Calculated properties

Calculations on V3Sb2O8 in P21/c with PBE+U yield a theoretical E_CBM − E_VBM over the mesh k-points only (may exceed the true Eg, taken as 0 if below 0.1 eV) of 0.97 eV.
With PET-OMat-S (machine-learned potential), we obtain for SnSi3O8 in C2/m (+1% isotropic strain within the (010) plane) an elastic strain energy of 2.213 meV atom⁻¹ and an average in-plane stress (σxx + σyy)/2 (tensile > 0) of 3.751 GPa.
Calculations on VNbC2 in Imma with PET-OMat-S (machine-learned potential) yield a mean atomic volume of 10 Å^3/atom.
Calculations on Al2SbAs in P-4m2 with GGA-PBE yield a theoretical smallest direct gap of 0.674 eV.
Calculations on an isolated sheet of GeSe (germanium selenide) with PET-OMat-S (machine-learned potential) (remark: without LO-TO splitting) yield a highest Γ-point phonon frequency of 232 cm⁻¹.
With GGA-PBEsol, we obtain for LuYO3 in P3m1 a static k value of 19.
Calculations on Sr2BiTaO6 in Amm2 (-1% isotropic strain within the (010) plane) with GGA-PBEsol yield a longest Bi bond length in the first coordination shell of 2.324 Å and a perpendicular strain ε⊥ along the (010) normal of 0.951 %.
Calculations on MgHg5O6 in Cm with MACE-MPA-0 (machine-learned potential) yield a formation energy of -0.7 eV/atom.